formula, space group, system, method, remark, result
"OH-covered monoclinic HfO₂(-111) (2.3 terminal OH nm⁻², 2.3 bridging OH nm⁻²)", -, "band of the Hf-N stretch of NH bonded to C and Hf (mixed with the skeletal bend at CH bonded to two C; bend of NH bonded to C and Hf; the higher in wavenumber of 2 such; one mode per cell) at the reacting site after the step OH* + aniline → NHPh* + H2O, in-plane cell area of 1.3 nm²", r2SCAN+rVV10, such values missed their lab check in r2SCAN+rVV10; the product may have lower forms, harmonic vibrational wavenumber ν̃ 597 cm⁻¹; ω_harm (D in place of H) 557 cm⁻¹
zinc blende Al0.75Sc0.25N with Si on 8.33% of the cation sites and C on 8.33% of the anion sites, -, "stress-free, one quasi-random Al32Sc12Si4C4N44 cell", r2SCAN+rVV10, -, ECN of Al 4.0; average first-shell bond length of Al 1.915 Å; ECN of Sc 4.0; average first-shell bond length of Sc 2.069 Å; ECN of Si 4.0; average first-shell bond length of Si 1.817 Å
antimonselite (antimony selenide), -, magnesium in an interstitial position, DD-RSH-CAM, -, Mg–Se nearest-neighbour bond length for charge +2 2.53 Å
beta-gallium oxide, -, "bismuth substitutional on gallium, octahedral Ga site, neutral charge state, defect concentration 1 × 10²⁰ cm⁻³", PBEsol (partly with r2SCAN force constants) + T-matrix and Boltzmann transport, the same calculation in r2SCAN missed its lab check; the longest shear waves are probably too slow, mean inverse phonon lifetime at 1 THz from defect-induced force-constant changes alone 1.2 ns⁻¹
amorphous Ga-Zn oxide (Ga:Zn = 2:1), -, "Ga atom (bonded to 4 O; 2.76 Å from the defect) at interstitial H (charge -1; as H on metal; nearest metals Ga at 1.5 Å, Ga at 2.5 Å, Ga at 2.8 Å, Ga at 3.0 Å and Ga at 3.1 Å)", LAK on r2SCAN geometries, such values missed their lab check; a learned potential made the glass; usually not the lowest form at this charge, gallium-71 quadrupolar coupling C_Q 17.6 MHz
CH3 adsorbed on Ru/Si-terminated CsCl-type RuSi(110) precovered with 2.1 tmm per nm², -, "0.97 nm² cell, tmm: trimethylenemethane", RPBE//rev-vdW-DF2, the same calculation in rev-vdW-DF2 missed its lab check on clean surfaces, adsorption energy E_ads (negative = bound) -1.34 eV; shift in adsorption energy vs. the clean surface (positive if weaker) 0.00 eV
a-InGaO (In:Ga = 1:2), -, "O atom (neighbours Ga at 1.82 Å (which has 4 O), Ga at 1.96 Å (3 O), In at 2.10 Å (5 O); 2.35 Å from the defect) at an O vacancy (charge 0; the missing O was bonded to 1 In and 2 Ga; nearest metals Ga at 1.5 Å, In at 1.9 Å, Ga at 2.4 Å, In at 3.2 Å and Ga at 3.6 Å)", LAK with a full core hole on r2SCAN geometries, such values missed their lab check; a learned potential made the glass, O K-edge NEXAFS onset shift referenced to the same atom without the defect -0.71 eV; defect-induced shift of the same atom's O K-edge absorption centroid -0.07 eV
GaP (F-43m) with Mg on 3.12% of the Ga sites (7.7×10²⁰ cm⁻³), -, "periodic array of neutral dopants, at the undoped r2SCAN lattice, no spin-orbit coupling", LAK on r2SCAN geometries, the same calculation in HSE06 missed its lab check, "calculated carrier-induced bandgap shift at matched hole density (undoped host, uniform neutralising background) 0.021 eV; hole optical effective mass (undoped host, same hole concentration, jellium background) 0.489 m0; unscreened plasma energy of the undoped host at the same hole concentration with a jellium background 1.48 eV"
bare (001) surface of monoclinic ZrO₂, -, "etch step *ZrF2 + *O + HF(g) → *ZrF2-F + *O-H (HF splitting its H-F bond; once the site has reacted with 2 HF), simulation cell of 1.07 nm²", HSE06-D3(BJ)//r2SCAN+rVV10, "not checked against measurements; other bonds change too; the surface is metastable, as it has a lower form", E(product) − E(separated reactants) at the best site found -1.42 eV
intermediate II of the aqueous-phase hydrolysis of Si–N in Si(OH)₃–NHSiH₃ (silicon nitride cluster), -, "4 further explicit waters, in pure water, associative path; at this point: adduct", B3LYP-D4/C-PCM, -, Si–N(leaving group) distance 1.965 Å
periclase (magnesium oxide), -, "boron–titanium defect pair (B_Mg–Ti_Mg), q = +1, S = 1, approximate C1 symmetry", r2SCAN on HSE06 geometries, -, summed spin population Σρ(B) 0.02 electrons; summed spin population Σρ(Mg) 0.08 electrons; summed spin population Σρ(O) 0.27 electrons; summed spin population Σρ(Ti) 1.63 electrons
non-crystalline ZnSnO₃, -, "reaction Zn-O + NH3 → Zn-NH2 + H-O of one molecule with one Zn-O bond, for cleavage of one typical 2.1 Å bond between the Zn under attack (bound to 6 O) and the departing O (bound to 3 Zn and 1 Sn, at 89°, 107° and 148° to that bond)", PBE0-D3(BJ) on r2SCAN+rVV10 geometries, "barely checked against measurements; a learned potential made the glass; other bonds change too; probably about 0.2 eV too low, to judge by coupled cluster on molecules; the search is unsure in glasses with a metal; includes the molecule's move from another atom, where it may react more easily", barrier height from the molecule's lowest-energy configuration adjacent to the bond 0.57 eV
bare Ir(111), -, "surface Ir atom (bonded to H and 9 Ir; level with the adsorbate-free surface's top heavy atom; one of 2 alike) beside reacted dicobalt hexacarbonyl tert-butylacetylene (split into C10H9Co2O4 (on Ir), 2 × CO (on Ir) and H (on Ir)), coverage 0.63 per nm²", r2SCAN ΔSCF on r2SCAN+rVV10 geometries, "its lab check passed, but had no case like this; other products may be lower", "EB(Ir 4f7/2) (EF = 0, calibrated to one experimental line) 60.33 eV; ΔEB(Ir 4f7/2) relative to the substrate line -0.48 eV; initial-state term of ΔEB(Ir 4f7/2) relative to the substrate line -0.49 eV; core-hole screening contribution to the Ir 4f7/2 BE shift relative to the substrate signal 0.01 eV"
aqueous cleavage of the Si-O bond of Si(OH)2-O in the ring Si(OH)2O(SiH2O)4 (a cluster model of SiO2) by HF with HCl, -, "extra explicit H2O: 3, etchant: 1 mol/L, preassociated, mechanism: associative, path: alternative to lowest found", ωB97M-V/C-PCM//B3LYP-D4, this method missed its lab check, maximum Gibbs energy rise from the reactants or any minimum to a later transition state at 25 °C 64.8 kJ/mol
a C vacancy with added 2 H near the interface of nitrided SiO2 on the polar faces of 4H-SiC, -, "3.8 Å into the 4H-SiC from interface 1, the Si face, (0001), of 4H-SiC against nitrided SiO2", HSE06 hybrid DFT, one site in one model; not checked against measurements, binding energy (positive if bound) relative to 2 free H atoms (Fermi level at mid-gap of 4H-SiC) 4.76 eV; binding energy (positive if bound) relative to 2 free H atoms (Fermi level at the CBM of 4H-SiC) 4.00 eV
α-cristobalite SiO2(101) with 4.9 single silanols per nm², -, "band of the rock of CH3 bonded to Si (mixed with the antisymmetric Si-C stretch of CH3 bonded to Si; the 2nd highest in wavenumber of 3 such; 2 modes per cell) at the reacting site before the step O-SiMe3* + MoO2Cl2 → O-MoO2Cl* + SiMe3Cl (earlier: SiMe3(NMe2) binds at O-H and loses NMe2 as HNMe2), 1.6 nm² cell", rev-vdW-DF2, not checked against measurements, out-of-plane IR intensity per cell 0.3 km/mol
4H-silicon carbide, -, "complex formed by a magnesium substitutional on silicon and a vanadium substitutional on silicon, 4H polytype, charge -2, C1 symmetry, local vibrational mode: the 3rd highest of 4, mostly of atoms other than the defect's Mg, in a phonon gap", r2SCAN meta-GGA, -, kinetic energy fraction of the mode localized on the larger contributor of the 2 C neighbors at 2.08 Å from the defect Mg 0.36; fraction of the mode's kinetic energy on a C atom 2.09 Å from the defect's Mg atom 0.14; mode KE fraction on one C at 2.08 Å from defect Mg (lower of 2 values) 0.07; KE(defect Mg)/KE(mode) 0.06
cubic scandium oxide, "Ia-3, No. 206", "interstitial chlorine diffusion, path: the lowest for long-range travel, charge +1", GGA-PBEsol, a rival form or path lies close; not checked against measurements, "ΔP_min, lowest principal value of the transition-state elastic dipole tensor less the orientational average of the ground-state one (P > 0 for expansion) -12.5 eV; middle principal value of the elastic dipole difference between the transition state and the orientational average of the ground state, positive for expansion -9.7 eV; largest eigenvalue of ΔPij = Pij(saddle) − ⟨Pij(ground state)⟩ averaged over orientations (positive for lattice expansion) 7.6 eV"
adsorbate-free Mo(110), -, "band of the O-H stretch of OH bonded to three Mo (one mode per cell) at the reacting site before the step OH* → O* + H* (earlier: OH is adsorbed alone), in-plane cell area of 1.1 nm²", rev-vdW-DF2, not checked against measurements, out-of-plane IR intensity per cell 36 km/mol
Si₄₆N₃₂C₂₆H₂₈ model of a-SiCN:H at 21 at% H, -, "reaction Si-C + H2 → Si-H + H-C of one molecule with one Si-C bond, single site chosen for low TS energy, bond length: 2.03 Å, attacked Si coordination: 2 N + 2 C, leaving C coordination: 4 Si, angles to the bond at that C: 112°, 121°, 131°", PBE0-D3(BJ) on r2SCAN+rVV10 geometries, "barely checked against measurements; the glass is a bond-switching model; other bonds change too; this glass's gap and easiest reactions may be those of defects; probably about 0.2 eV too low, to judge by coupled cluster on molecules", transition state energy ETS (referenced to the free gas and pristine glass) 1.26 eV; barrier height from the molecule's lowest-energy configuration adjacent to the bond 1.29 eV
GaAl3P4, P-43m, "interstitial Ru, an ordered alloy", DD-RSH-CAM, a lower state may be missing; less sure for a partly filled d or f shell; this method missed its lab check, double donor level (2+/1+) above Ev 0.75 eV; double donor level (2+/1+) below Ec 1.71 eV; donor level (1+/0) above Ev 1.28 eV; donor level (1+/0) below Ec 1.18 eV
non-crystalline Si₄O₅N₂, -, "reaction Si-O + H2 → Si-H + H-O of one molecule with one Si-O bond, one reaction site chosen for its low-lying saddle point, scissile bond 1.69 Å, target Si with a first shell of 3 N and 1 O, leaving O shared by 2 Si at an angle of 94°", PBE0-D3(BJ) on r2SCAN+rVV10 geometries, a learned potential made the glass, calculated zone-center band gap of the bare supercell before adding the molecule 5.80 eV; calculated zone-centre energy gap of the cell before the neighbouring molecule reacts 5.92 eV; calculated transition-state band gap at Γ 5.66 eV; calculated zone-centre energy gap of the cell at the product geometry 5.78 eV
antiferroelectric lead zirconate, -, iron substitutional on zirconium, HSE06 hybrid DFT, a charge may not be stable; a further charge may be stable; this method missed its lab check, lower end of the stable charge-state range -4 e
Nb/1H-WSe₂ free-standing monolayer with a four-Se vacancy cluster made of two adjacent empty columns (one Nb atom), -, at the top of the penetration barrier, r2SCAN+rVV10, -, energy required to deform the sheet 2.86 eV
"In-Ga-Zn oxide (amorphous, 3:1:1 metal atomic ratio)", -, "In atom (bonded to 6 O; 3.52 Å from the defect) at an O vacancy holding one H (charge -1; as H on metal; the missing O was bonded to 2 In and 2 Zn; nearest metals Zn at 1.7 Å, In at 2.2 Å, Zn at 2.3 Å, In at 2.6 Å and Zn at 3.7 Å)", LAK on r2SCAN geometries, "such values missed their lab check, which had only other elements; a learned potential made the glass; it may ionize in a larger cell; metals trap two of the electrons, and in HSE06 such forms are almost never as stable as charge +1; the sign means little, as η is near 1", ¹¹⁵In quadrupolar coupling constant C_Q 175 MHz
Al₃Ru₂, "I4/mmm, No. 139", "random substitution of aluminum by ruthenium, defect site fraction 3.0/100 overall, 5% on Al sites, spin-polarized with FM initial guess", r2SCAN on PBEsol geometries, "some moments ended antiparallel, which may not be the lowest order; this functional tends to overestimate metals' moments; relaxed without spin", site-averaged absolute magnetic moment 0.04 μ_B; maximum absolute atomic magnetic moment 1.57 μ_B
CdMg₃Te₄, "P-43m, No. 215", "silicon substitutional on magnesium, atomically ordered alloy", HSE06 hybrid DFT, a charge may not be stable, "zero-phonon energy for electron capture at a centre of charge +2 1.46 eV; relaxation energy E_rel (electron capture, initial charge +2) 0.46 eV; mean energy of the phonons coupled to electron capture by a center of charge +2 20 meV; lower bound on the Huang–Rhys factor S for electron capture in charge state +2 23.1; classical electron capture barrier for charge state +2 0.54 eV; peak photon energy emitted if electron capture by the +2 charge state is radiative 1.00 eV"
bare monoclinic WO3(001), -, "etch step HBr(g) → Br (on 1 W) + H (on 1 O) (HBr splitting its H-Br bond, starting over W and O), 1.08 nm² cell", HSE06-D3(BJ)//r2SCAN+rVV10, not checked against measurements, energy of adsorption before the reaction step (negative if bound) -0.53 eV; ΔE_rxn (separated reactants → product) -0.45 eV
"Zn₂SnO₄ (P₄₁₂₂):Ce_Zn 12.5%, 3.1×10²¹ cm⁻³", -, "uncharged dopants in a regular array, each next to 4 oxygen atoms, r2SCAN lattice as before doping, SOC ignored", TASK on r2SCAN geometries, not checked against measurements, height of the Fermi level above the conduction band bottom for rigid-band doping of the pure crystal to the same free-electron density 1.801 eV; N(EF) of the undoped host with rigid bands filled to the same electron concentration 3.8e+21 per eV per cm³
layered hexagonal (held flat) AlN with Ca on 8.33% of the cation sites and Zr on 8.33% of the cation sites, -, "clamped to the wurtzite phase's (0001) plane at +3% biaxial strain, one quasi-random Al40Ca4Zr4N48 cell", r2SCAN+rVV10, not checked against measurements, a lattice parameter 3.303 Å; c-axis lattice constant 4.405 Å
TaSi2, P6222, "free-standing 0.59 nm diameter [2-1-10] nanowire, 9 atoms per repeat, as Ta3Si6", RPBE on rescaled r2SCAN geometries, partly reconstructed from the ideal cut, "g(EF), electronic density of states per atom at the Fermi level 0.157 states/(eV atom)"
unpassivated (110) face of rutile-structured TiO₂, -, "ordered monolayer of the thiol C11H24OS (R-SH → RS* + H*, R = 11-hydroxyundecyl, H* on a surface anion), areal density 5.23 nm⁻², 2-molecule supercell", optB88-vdW on rev-vdW-DF2 geometries, "this kind of calculation missed its lab check; sensitive to the slab's thickness; such changes were mostly too negative; not every molecule is bonded to the surface; protons moved, so the layer isn't quite the equation's product", "ΔΦ (vacuum level shift, no band bending) 0.89 eV"